Simulation summary

| Crystal | Space group | Functional | Remark | Net magnetic moment [μB per atom] |
|---|---|---|---|---|
| LiMoO3 | Cc | r²SCAN+U | the magnetic order is undecided | 0.00 |
| Pr2TeS | R3m | r²SCAN+rVV10 | 4f moments left out | 0.00 |
| Ti3PtC | Cmcm | r²SCAN | - | 0.00 |
| perovskite LaErO3 | - | r²SCAN | 4f moments left out | 0.00 |
| MgRh7 | Fm-3m | r²SCAN | - | 0.00 |
| In16Nb15WO48 | P1 | r²SCAN+rVV10 | the magnetic order is undecided | 0.01 |
| RhTaO4 | I41md | r²SCAN | - | 0.00 |
| SmAgZnP2 | P3m1 | HSE06 | 4f moments left out | 0.00 |
| LuAl7C32N16H32Br24 | C2 | r²SCAN+D4 | - | 0.00 |
| Hg3In2Te6 | C2 | r²SCAN+rVV10 | - | 0.00 |
| CaCu2Zn3 | P6/mmm | r²SCAN | - | 0.00 |
| PbAc4Te3 | I4/mmm | r²SCAN+rVV10 | - | 0.00 |
| Mn3Ni12As | Im-3m | r²SCAN | - | 1.12 |
| Ti2Cr2C3 | R-3m | PBEsol | the magnetic order is undecided | 0.00 |
| Cd2AsCl2 | P21/c | r²SCAN+rVV10 | - | 0.00 |
| CsYHgSe3 | Cmcm | HSE06+D3 | - | 0.00 |
| HgMoTe2 | R3m | r²SCAN | - | 0.00 |
| Bi7InGe6O24 | R3 | r²SCANh | - | 0.00 |
| Co2O(PO4) | I41/amd | r²SCAN | - | 0.00 |
| Ba3(AsO4)2 (tribarium diarsenate) | R-3m | r²SCAN+rVV10 | - | 0.00 |
| Cu6ZnAl3 | P21/m | r²SCAN | - | 0.00 |
| La4PS3 | I4/mmm | r²SCAN+rVV10 | - | 0.00 |
| W7Ni6 | R-3m | r²SCAN | - | 0.00 |
| BaY2S4 | Pnma | r²SCAN | - | 0.00 |
| NiPtGa | C2/m | r²SCAN | - | 0.00 |
| NiGeF6 | R-3 | r²SCAN | - | 0.00 |
| AgGa(SO4)2 | C2/m | r²SCANh | - | 0.00 |
| antiperovskite Mn3ZnN | - | r²SCAN+rVV10 | the magnetic order is undecided | 0.00 |
| Mg16Hf7ZrO32 | C2/m | r²SCAN | - | 0.00 |
| AgCuSe2 | P42/ncm | r²SCAN | - | 0.00 |
| GeAs4S8 | F-43m | r²SCAN+rVV10 | - | 0.00 |
| SrCu2O4 | I41/a | r²SCAN | - | 0.00 |